First-principles data

Calculations on a Zn atom (bonded to 4 O and 1 H; to 5 O without the defect; 1.76 Å from the defect) at interstitial H (charge -1; as H on metal; nearest metals Zn at 1.6 Å, Zn at 1.8 Å, Ga at 2.8 Å, Ga at 3.0 Å and In at 3.1 Å) in amorphous InGaZnO4 generated with a cooling rate of 3 K/ps with r2SCAN (remark: such values missed their lab check; a learned potential made the glass; usually not the lowest form at this charge) yield a quadrupole coupling C_Q of ⁶⁷Zn of 20.2 MHz and a field-gradient asymmetry η of 0.57.